First-principles data

Formula	System	Theory	Remark	Core-level Ge 2p binding-energy shift (relative to the perfect crystal) [eV]
Ge	substitutional N atom neighboring a substitutional B atom, at the measured lattice, charge 0, atom: Ge with 1 N at 1.96 Å and 3 Ge at 2.47 to 2.52 Å, 2.0 Å from the defect	PBEsol ΔSCF on r2SCAN geometries	such values missed their lab check; one k-point can split like atoms by about 0.3 eV; less sure, as charge may have moved towards the hole	0.41